Compound & Symmetry & Case & Method & Remark & Result \\
\hline
Rh_6/1T-PtSe$_2$ (monolayer) & - & most stable structure located, not reacted with the substrate & r2SCAN+rVV10 & this method missed its lab check; rests on an intact structure that is metastable against reacting with the surface & cluster binding energy per atom vs. separated adatoms on the surface (positive = bound) 0.85 eV; binding energy of one atom to the rest of the adsorbed cluster, relative to an isolated adatom (positive if bound) 1.17 eV; per-atom energy with the bulk metal as zero 2.00 eV; E$_b$/n relative to isolated gas-phase atoms (positive = bound) 3.79 eV; fragmentation energy into adsorbed clusters of 4 and 2 atoms 1.97 eV; fragmentation energy into adsorbed clusters of 3 and 3 atoms 2.34 eV \\
AlI adsorbed on Cu(111) & - & - & optB88-vdW//rev-vdW-DF2 & the same calculation in rev-vdW-DF2 missed its lab check on binding energies & Gibbs free energy change on adsorption (harmonic) at 200 °C and 10 Pa -0.97 eV; Gibbs free energy change on adsorption (harmonic) at 300 °C and 10 Pa -0.73 eV; Gibbs free energy change on adsorption (harmonic) at 400 °C and 10 Pa -0.49 eV \\
diamond cubic Si & - & $\mathrm{Zn_{Si}}$-$\mathrm{As_{Si}}$, charge +1, spin 1, about C3v symmetry, nucleus: Si with 4 Si at 2.33 to 2.36 Å, 3.86 Å from the atom with the most spin, mean of 3 alike & r2SCAN on HSE06 geometries & the ground state is unsure; probably depends on the cell's size & net spin within the atom's Voronoi cell 0.011 electrons \\
FeSi-type PdAl & - & - & PBEsol + Boltzmann transport & the same calculation in r2SCAN missed its lab check & λ$_{mfp}$ at 295 K, from ρλ/ρ$_e$-ph 14.0 nm; current-weighted electron mean free path at 295 K 15.7 nm \\
Si$_2$N$_2$O & Cmc2$_1$ & interstitial manganese ($\mathrm{Mn_{i}}$) diffusion, path: the lowest for long-range travel along one line, charge +2 & DFT (PBEsol) & the supercell may bias an open shell's anisotropy; not checked against measurements & lowest principal value of the elastic dipole difference, saddle point minus orientation-averaged ground state (positive = expansive) 2.4 eV; second-largest eigenvalue of the migration dipole tensor P$_{sad}$ − ⟨P$_{gs}$⟩, ground state averaged over its orientations, positive sign for dilation 5.8 eV; highest principal value of the activation elastic dipole tensor (saddle point minus orientation-averaged ground state, positive for expansion) 12.1 eV \\
gaseous MnH(CO)2 & - & name: dicarbonylhydridomanganese & CCSD(T)//ωB97X-D3(BJ) & not checked against measurements; a ground state's spin is unsure & IP_vert 6.90 eV; ionization energy (adiabatic) 6.45 eV; vertical electron affinity (VEA) 0.83 eV; adiabatic electron affinity 1.40 eV \\
the gas-phase ion-pair formation e⁻ + ZnEtPh → ZnPh⁻ + C2H5⁺ + e⁻ & - & - & r2SCAN-D4//ωB97X-D3(BJ) & not checked against measurements & thermodynamic threshold energy at 0 K 9.85 eV \\
amorphous HfO$_2$ with 6.7 OH/nm² & - & reaction C4H12NOSi* + H2 → C4H13NOSi + H* at a full inhibitor layer of bis(dimethylamino)dimethylsilane (bound by SiMe2(NMe2)2 + H* → SiC4H12N* + C2H7N; 1.7 per nm²), at a gas pressure of 10 Pa, in a 1.19 nm² simulation cell & transition-state theory on rev-vdW-DF2//r2SCAN+rVV10 & r2SCAN+rVV10 missed its lab check on layers' densities and losses; one patch of a glass that a learned potential made & activation energy of the reaction from the adsorbed state, from the local Arrhenius slope at 250 °C 1.45 eV; log10 of the rate constant from the adsorbed state in s⁻¹ at 250 °C -5.2; log10 of the back-reaction rate constant in s⁻¹ at 250 °C 9.0; Arrhenius activation energy of the gaseous product's desorption step, 250 °C 1.33 eV; 250 °C desorption rate constant of the gaseous product, as log10(k/s⁻¹) 6.5; log10 of the reaction probability at 250 °C -19.9 \\
amorphous Al2O3 with 7.2 OH per nm² & - & MoO2Cl2 adsorbed on a full inhibitor layer of chlorotrimethylsilane (bound by SiMe3Cl + H* → SiC3H9* + HCl; 2.7 per nm²), less one molecule per cell,, 1.11 nm² cell & transition-state theory on rev-vdW-DF2//r2SCAN+rVV10 & not checked against measurements; one patch of a glass that a learned potential made; the slab has a lower form; with estimated vibrations & Arrhenius parameter E$_a$ of molecular desorption at 400 °C 0.90 eV; log10 of the rate coefficient for molecular desorption in s⁻¹ at 250 °C 9.1; log10 of the rate coefficient for molecular desorption in s⁻¹ at 400 °C 11.1; log10 of the rate coefficient for molecular desorption in s⁻¹ at 550 °C 12.3 \\
a-InGaZnO$_4$ (low density, 5.53 g/cc) & - & Ga atom (bonded to 4 O and 1 H; to 5 O without the defect; 1.71 Å from the defect) at an O vacancy holding one H (charge -1; as H on metal; the missing O was bonded to 1 In, 1 Ga and 2 Zn; nearest metals Zn at 1.9 Å, Ga at 1.9 Å, In at 2.3 Å, Zn at 2.4 Å and Ga at 3.5 Å) & LAK on r2SCAN geometries & such values missed their lab check; a learned potential made the glass; it may ionize in a larger cell; metals trap two of the electrons, and in HSE06 such forms are almost never as stable as charge +1 & quadrupole interaction constant C_Q of the ⁷¹Ga nucleus -11.5 MHz \\
additional C atom in a-TiSi & - & in one cell, at the highest saddle of the easiest endless path, with nearby atoms Si 1.87, Si 1.93, Ti 2.01, Ti 2.05, Ti 2.39 Å away & DFT (r2SCAN) & a learned potential made the glass & net Bader charge of the carbon atom -2.28 e; approximate volume change per added C atom 8.1 Å^3; maximum host-atom displacement (Ti atom) 0.47 Å \\
Ru(0001) (clean surface) & - & ordered monolayer of the alcohol C18H38O (R-OH → RO* + ½ H2, R = octadecyl), 5.29 molecules per square nanometre, with 1 in the computational cell & rev-vdW-DF2 & this kind of calculation missed its lab check; such tilts were far too large & polar angle of the tail axis measured from the substrate normal 2 deg \\
tungsten segregated at the Mo(110)∥Si-terminated 3C-SiC(111) coincidence interface & - & 1 solute per 0.84 nm², 6:5 surface unit cell match, twist angle 19.5°, SiC strain 2.3% and 0.2% & RPBE & the same calculation in r2SCAN missed its lab check; an idealized interface, with no sites tried inside the SiC; includes a transfer of charge that parted faces wouldn't have & Rice-Wang change in work of separation per solute atom, solute on the SiC fracture surface (negative if embrittling) 2.10 eV \\
HI adsorbed on hydroxylated anatase TiO2(001), with 4.7 terminal OH per nm² & - & coverage 0.78 per nm², intact & r2SCAN+rVV10 & the real surface's reconstruction is left out; at best metastable, as a reacted form is lower in r2SCAN+rVV10 & E$_{def}$(surface) 0.03 eV; ΔE$_{def}$ of the adsorbate 0.01 eV; interaction energy of the deformed adsorbate and surface -0.40 eV; nonlocal dispersion contribution to the adsorption energy -0.13 eV; zero-point energy change upon adsorption (ΔZPE) 0.04 eV; ω$_{max}$ of the adsorbate (harmonic) 1987 cm-1 \\
ordered Ge$_{0.25}$Si$_{0.75}$ & P-4m2 & $\mathrm{Fe_{Ge}}$ defect, chemically ordered alloy & r2SCAN with HSE06 band edges & this method missed its lab check on levels & zero-phonon line (ZPL) for hole capture at q = -1 0.70 eV; Franck-Condon shift d$_{FC}$ for capture of a hole by a center of charge -1 0.14 eV; mean energy of the phonons coupled to hole capture by a centre of charge -1 28 meV; Huang–Rhys factor (lower bound) for hole capture in the -1 charge state 5.1; classical barrier for nonradiative hole capture in charge state -1 0.53 eV; spectral width of the emission at T = 300 K (h⁺ capture, initial q = -1) 0.21 eV \\
CF$_2$ adsorbed on the clean Co(0001) surface & - & coverage 1.19 per nm², reacted: split into CF (on Co) and F (on Co), 1 C-F bond opened & vdW-DF2 & the same calculation in r2SCAN+rVV10 missed its lab check; other products may be lower & adsorption energy of the reacted state relative to the gas-phase molecule (negative if exothermic) -2.93 eV \\
gas-phase reaction HfCl3(NMe2) → HfCl3 + NMe2 & - & - & ωB97M(2)//PBE0-D3(BJ) & not checked against measurements & bond dissociation enthalpy, ΔH_298 410.3 kJ/mol \\
quartz (SiO$_2$) & P3$_2$21 & $\mathrm{Sn_{Si}}$ defect, charge state 0 & DFT (r2SCAN) & such values missed their lab check & initial-state O 1s BE shift vs. the perfect crystal (avg. of 4 atoms, 1.9 Å from defect center) 0.03 eV; oxygen 1s initial-state chemical shift in binding energy, referenced to the perfect lattice and averaged over the 4 atoms in the lower-valued of 2 distinct sets lying 3.5 Å from the centre of the defect 0.07 eV; mean O 1s BE shift vs. defect-free bulk in the initial-state approximation (2 atoms 3.5 Å from the defect centre, higher-valued of 2 groups at this distance) 0.11 eV; initial-state O 1s core-level shift ΔE$_B$ with respect to the perfect crystal for the atom at 4.0 Å from the defect centre -0.04 eV \\
rock salt GaN with B on 2.08% of the cation sites & - & stress-free, one quasi-random Ga47BN48 cell & DFT (LDA) & not checked against measurements & cell parameter a 4.187 Å \\
Mo((CH3)3CN)2(N(CH3)2) adsorbed on Si-terminated Mo3Si(110) & - & - & rev-vdW-DF2 & this method missed its lab check & E$_{form}$ using solid Mo and CH$_4$, NH$_3$ and H$_2$ gases as references 5.68 eV \\
gas-phase dissociative electron attachment e⁻ + MgH(NEtMe) → MgH + NEtMe⁻ & - & - & PBE0-D3(BJ)//ωB97X-D3(BJ) & not checked against measurements & thermodynamic threshold energy at 0 K 2.27 eV \\
beta-Ga2O3 & C2/m & C on O's site, on the O site with 3 Ga neighbours at a mean 1.91 Å, net spin 1 μB at charge +3 and 0 μB at charge +2, in a metastable form at charge +2 & DFT (r2SCAN) & it has rearranged away from the named sites; one charge is never the lowest (negative U); this method missed its lab check & (3+/2+) charge transition level above the VBM 1.63 eV; (3+/2+) charge transition level below the CBM 1.39 eV \\
diamond-cubic Ge & - & interstitial nickel ($\mathrm{Ni_{i}}$) diffusion, path: the lowest for long-range travel, charge 0 & DFT (r2SCAN) & an unconfirmed saddle; this method missed its lab check & activation energy for migration under hydrostatic strain, volume change -1.5% 0.328 eV; activation energy for migration under hydrostatic strain, volume change +1.5% 0.363 eV; lowest migration barrier over all orientations under -2% biaxial strain in the (001) plane 0.289 eV; lowest migration barrier over all orientations under +2% biaxial strain in the (001) plane 0.350 eV; diffusion barrier for the most favourable orientation under uniaxial [110] loading, strain -1% 0.334 eV; diffusion barrier for the most favourable orientation under uniaxial [110] loading, strain +1% 0.357 eV \\
unpassivated AlN(10-10) surface & - & etch step CH3F(g) → CH3 (on 1 N) + F (on 1 Al) (CH3F breaking its C-F bond), 0.93 nm² surface cell & r2SCAN+rVV10 & - & scissile F–C bond length in the transition structure 1.98 Å; lower bound on the imaginary frequency of the transition state 463 cm-1 \\
surface reaction Ta(NH$_2$)F$_4$(ads) → Ta(HF)(NH)F$_3$(ads) on N-terminated ε-TaN(10-11) & - & - & r2SCAN+rVV10//rev-vdW-DF2 & this method puts whole depositions too far uphill & energy change of the surface reaction, each species adsorbed on its own 0.89 eV \\
Ir_6/MgO(100) (clean surface) & - & most stable structure located, not reacted with the substrate & r2SCAN+rVV10 & this method missed its lab check; a larger cell may hold a lower, longer shape; the program warned about an electronic state & binding energy of one atom to the rest of the adsorbed cluster, relative to an isolated adatom (positive if bound) 3.92 eV \\
ordered Hf$_{0.5}$Zr$_{0.5}$O$_2$ & P2$_1$ & $\mathrm{Ti_{i}}$ defect, chemically ordered alloy & DFT (r2SCAN) & the spin is unsure; a lower state may be missing & number of unpaired electrons in the +4 charge state 0.0; number of unpaired electrons in the +3 charge state 1; number of unpaired electrons in the +2 charge state 2; number of unpaired electrons in the +1 charge state 1; number of unpaired electrons in the 0 charge state 0.0 \\
Si$_3$N$_4$ & - & primary knock-on nitrogen atom, β-Si$_3$N$_4$, PKA on a threefold axis and bonded to 3 Si, 182-atom supercell, 0 K, recoil away from one neighbor and ~3° off that bond axis, 58° from the direction to a bonded neighbor, 92° from the c axis, impact parameter 1.2 Å with the N atom 2.5 Å ahead, single trajectory, PKA energy 17.2 eV & r2SCAN molecular dynamics & - & recoil atom kinetic energy after 26.35 fs 0.45 eV; recoil atom kinetic energy after 38.96 fs 0.51 eV; recoil atom kinetic energy after 59.05 fs 0.15 eV; recoil atom kinetic energy after 89.37 fs 0.38 eV; recoil atom kinetic energy after 131.22 fs 0.61 eV; recoil atom kinetic energy after 194.38 fs 0.14 eV \\
gas-phase dissociation MoCl(OMe) → Mo(OMe) + Cl & - & - & ωB97M-V//ωB97X-D3(BJ) & not checked against measurements & bond dissociation energy D_0 4.34 eV \\
clean Si(001)-(2×1) with one Ga atom in the nearest equivalent top-layer site not bonded to the reaction site & - & reaction AsH3(g) → AsH2* + H* (dissociative adsorption) at the two atoms of one dimer (bare Si and bare Si), 2.36 nm² surface cell & r2SCAN+rVV10 & not checked against measurements & adsorption energy of the reactant before it reacts (negative values mean binding) -0.88 eV; E$_{rxn}$ (product vs. separated reactants) -2.51 eV \\
amorphous 1:3:2 indium-gallium-zinc oxide & - & Zn atom (bonded to 4 O; 3.43 Å from the defect) at an O vacancy holding one H (charge -1; as H on metal; the missing O was bonded to 2 In and 1 Ga; nearest metals In at 1.4 Å, In at 1.8 Å, Ga at 2.3 Å, Zn at 3.4 Å and Zn at 3.4 Å) & DFT (r2SCAN) & such values missed their lab check; a learned potential made the glass; metals trap two of the electrons, and in HSE06 such forms are almost never as stable as charge +1 & ⁶⁷Zn NMR quadrupolar coupling parameter C_Q 22.8 MHz; electric-field-gradient (EFG) asymmetry η 0.14 \\
rutile GeO2 & P42/mnm & interstitial B, in the lowest form on its migration path & hybrid DFT (HSE06) & not checked against measurements & Ω$_{rel}$ for q = +3 with E$_F$ at the valence-band maximum 9.0 Å^3; relaxation volume of the defect with charge +3, electron chemical potential at the CBM 34.3 Å^3 \\